Formula  Symmetry  Theory  Assured density-of-states mass of the electrons in HSE06 [mₑ]  Least vertical distance from the electrons' band to the next, near its edge, in HSE06, up to 5 eV [eV]
Bi<sub>2</sub>Ti<sub>4</sub>O<sub>11</sub>  C2/m, no. 12  HSE06  1.02  0.15